Ba2Cu2O3 (C2/m, monoclinic) was studied in HSE, where its computed smallest direct band-gap energy Eg,dir equals 3.63 eV.
LiBeBO3 (P-1, triclinic) was studied in PBE0, where its computed smallest direct band-gap energy Eg,dir equals 9.01 eV, its calculated density equals 2.44 g/cm3 and its formation energy ΔEcp relative to the most competing phases equals 10 meV per atom.
Within HSE, Sb2TeBr (R-3m, rhombohedral) is found to have a computed smallest direct band-gap energy Eg,dir of 0.28 eV.
Within HSE, NaErTi2O6 (Pmc21, orthorhombic) (remark: 4f levels left out) is found to have a computed smallest direct band-gap energy Eg,dir of 4.57 eV and a computed Eg^SOC of 4.55 eV.
Within HSE, Cu2GeTe2S (Cmc21, orthorhombic) is found to have a computed smallest direct band-gap energy Eg,dir of 0.62 eV.
Within HSE, ZrIrBi (F-43m, cubic) is found to have a computed smallest direct band-gap energy Eg,dir of 0.91 eV.
NaAgCd2F6 (Pmc21) was studied in r²SCAN+rVV10, where its computed smallest direct band-gap energy Eg,dir equals 1.97 eV.
Pb2As3O6Br (P21/m, monoclinic) was studied in HSE, where its computed smallest direct band-gap energy Eg,dir equals 4.38 eV.